Within r2SCAN+rVV10, trigonal Al3As2Sb(11-20) surface (P3m1) (10.3 Å thick) (remark: doubtful: it includes the strain energy of another functional's geometry) is found to have a surface energy σ of 0.82 J/m2.

Within revPBE, hexagonal InAg3(11-20) surface (P-6m2) (6.1 Å thick) (remark: doubtful) is found to have a density of states within about 0.2 eV of the Fermi energy of 0.345 states/eV per atom.

Within DFT-LDA, hexagonal Ti2NCl (P-6m2) is found to have a density of states within about 0.2 eV of the Fermi energy of 0.498 states/eV per atom and an average Fermi velocity of 2.733 10⁵ m/s.

Within GGA-PBEsol, rhombohedral ZnGePAs(11-20) surface (R3m) (7.8 Å thick) is found to have a surface energy σ of 0.70 J/m2.

hexagonal SnAgSc (P-62m) was studied in GGA-PBEsol, where its ΔHf equals -0.53 eV/atom.

A neutral carbon-site vacancy (VC) in trigonal InScCS (P3m1) (36-atom supercell, referenced to the pure elements) was studied in AM05 (remark: doubtful: it includes the strain energy of another functional's geometry), where its formation energy E_f equals -0.50 eV.

orthorhombic TiHfZr2O8 (Immm) was studied in GGA-PBE, where its atomic volume equals 12.3 Å3/atom.

A neutral aluminum-site vacancy (VAl) in B2 AlPt (Pm-3m) (supercell of 32 atoms) was studied in GGA-PBEsol, where its average displacement of first-nearest-neighbor atoms away from the defect site equals 0.085 Å and its maximum displacement of a host atom from its unrelaxed position equals 0.106 Å.